{"formula": "tetragonal Ni7GaAs2", "sg": "I4/mmm", "case": "(100) facet, slab thickness = 5.4 Å", "xc": "DFT (r2SCAN)", "remark": "doubtful: the cells may differ in a second way, such as a distortion that only some of them made, so their differences needn't come from the stated change", "height difference between the highest and lowest nuclei in the film [angstrom]": 3.985}
{"formula": "cubic Cs2SiH6", "sg": "Fm-3m", "case": "(110) facet, slab thickness = 5.9 Å", "xc": "hybrid DFT (HSE06)", "height difference between the highest and lowest nuclei in the film [angstrom]": 4.960, "shortest interatomic distance d_min [angstrom]": 1.581}